An O atom (bonded to 2 In and 2 Zn; 3.25 Å from the defect) at interstitial H (charge -1; as H on metal; nearest metals Ga at 1.6 Å, Ga at 2.0 Å, In at 2.6 Å, Zn at 3.5 Å and Zn at 3.5 Å) in amorphous phase of InGaZnO₄ (270 K/ps quench) was studied in DFT-r2SCAN (remark: such values missed their lab check; a learned potential made the glass; usually not the lowest form at this charge; the sign means little, as η is near 1), where its oxygen-17 quadrupolar coupling C_Q equals -3.31 MHz and its η (EFG) equals 0.93.